DFT (r2SCAN) predicts that ordered In₃P₀.₅Sb₀.₅Bi₂ [P3m1, no. 156] has a density of 6.498 g/cm³, a mean distance to the nearest neighbour of 2.815 Å, a lattice constant a of 4.640 Å, a lattice constant c of 22.99 Å and a mean distance from the Bi site to its 4 nearest neighbours of 2.894 Å.